According to DFT (r2SCAN), La3In4Ga2 [C2/m] has an elastic tensor component C11 of 96.1 GPa, an elastic tensor component C12 of 43.8 GPa, an elastic tensor component C13 of 26.4 GPa, an elastic tensor component C22 of 130 GPa, an elastic tensor component C23 of 27.9 GPa and an elastic tensor component C33 of 122 GPa.
At the r²SCAN+rVV10 level, C8H8Br2CoN4 [I4122] shows a theoretical smallest direct gap of 1.63 eV.
At the r²SCAN+SOC level, C6H8N2 [P21/c] shows an energy separation of the spin-split valence bands of 0.00 meV, a coefficient α of the SOC-induced valence-band spin splitting of 0.00 eV Å, a spin-splitting energy ΔE (CB) of 0.00 meV and a spin-splitting coefficient α_CB of 0.00 eV Å.
According to r²SCAN+U+rVV10, TlGeVCl6 [P312] has a V atomic magnetic moment μ(V) of 1.79 μ_B.
According to DFT (r2SCAN), YCu2GaSi [I4mm] has a small-sphere absorption in water over the 400–700 nm range of 19 μm²/μm³ and a small-sphere absorption in water over the 700–1350 nm range of 7.3 μm²/μm³.
At the DFT (r2SCAN) level, Mg5Pd6Si [Cmmm] shows a volume per atom of 15.3 A^3/atom.
At the DFT (r2SCAN) level, LaAgSi [P63mc] shows a mean interband ε″ (800–2500 nm) of 22.
At the r²SCAN+U level, Cs3LiPu2Br9 [P-3m1] shows a bromine 4p band centre (filled states only, Fermi level at zero) of -4.42 eV.
At the DFT (r2SCAN) level, LaGe3 [Cmcm] shows a principal component of the electric field gradient at the lanthanum site of 3.66 ×10²¹ V/m², a La quadrupolar asymmetry parameter η_Q of 0.53, an absolute value of eQV_zz/h at the lanthanum nucleus of 18.2 MHz and a max. NQR freq. (La) of 3.79 MHz.
According to r²SCAN+rVV10, Ta2CSeS [P3m1] has a shear modulus of 49.9 GPa, a Young's modulus of elasticity of 123 GPa, a Poisson ratio of 0.23, a crystallographic density D_x of 9.70 g cm⁻³, a bulk modulus under hydrostatic loading of 59.1 GPa and a Ranganathan–Ostoja-Starzewski anisotropy index of 5.5.
According to r²SCAN+U, vanadium dioxide [C2/c] has an elastic tensor component C46 of 4.9 GPa.
At the r²SCAN+U+rVV10 level, TlPbMnCl6 [P1] shows a density-of-states mass of conduction electrons of 3.6 mₑ, a N_C (300 K) of 1.7e+20 per cm³, a separation between the lowest conduction band and the next one of the same spin of 3.13 eV, an energy separation to the opposite-spin conduction band minimum of 2.40 eV, a hole effective mass m_h* of 4.7 mₑ and a hole density-of-states effective mass of 6.9 mₑ.
At the DFT (r2SCAN) level, ZrTaFe [Amm2] shows a ρλ figure of merit along the worst transport axis of 98.2 ×10⁻¹⁶ Ω m².
According to DFT (r2SCAN), strontium zirconate [C2/m] has a ΔE(VB1–VB2) of 0.30 eV.
At the DFT (r2SCAN) level, TiPd14Ag [P4/mmm] shows a reflectance at 450 nm of 64 %, a reflectance at 550 nm of 70 %, a reflectance at 633 nm of 70 % and a reflectance at 650 nm of 70 %.
According to DFT (r2SCAN), LaMgCu2Si2 [P-3m1] has an unscreened free-carrier plasma energy ħω_p of 4.37 eV, a lowest plasmon energy of 14.47 eV, a solar absorptance α_s (opaque) of 48 %, a visible light transmittance of a 10 nm film of 29 %, a hyperbolic window width of 0.00 eV and a mean interband ε″ (800–2500 nm) of 23.